DFT results

According to DFT-LDA, ScAlNb₂O₈ (space group P2) (remark: doubtful: it includes the strain energy of another functional's geometry) has an energy of mixing from ScNbO4 and AlNbO4 in the P2/c structure of 17.99 meV/atom.